Calculated properties

| Compound | Symmetry | Functional | E_form [eV atom⁻¹] |
|---|---|---|---|
| CsYCdTe₃ | R3m | r²SCAN | -1.3 |
| GdIr₃ | R3̄m | r²SCAN | -0.6 |
| InSbO₄ | Cmmm | r²SCAN | -1.7 |
| Cs₇Sm₂Zn₇ | P3̄m1 | r²SCAN | -0.1 |